{"formula": "GaSr6Zn", "sg": "Cmmm", "xc": "SevenNet-l3i5 (machine-learned potential)", "G_Hill [GPa]": 11.04, "Young's modulus (Voigt–Reuss–Hill average) [GPa]": 27.30, "isotropic Poisson ratio (VRH)": 0.237, "longitudinal wave velocity of the polycrystalline aggregate [km s⁻¹]": 3.180, "S-wave velocity of the polycrystalline material [km s⁻¹]": 1.867, "Debye temperature derived from elastic moduli [K]": 175.4}
{"formula": "Al4GaP5", "sg": "I-4", "case": "fixed Al4GaAs5 cell", "xc": "r2SCAN", "harmonic mean of the directional hole effective masses [m0]": 0.308, "G_Hill [GPa]": 48.66, "Young's modulus (Voigt–Reuss–Hill average) [GPa]": 112.5, "elastic stiffness constant C11 [GPa]": 111.2, "elastic stiffness constant C12 [GPa]": 21.95}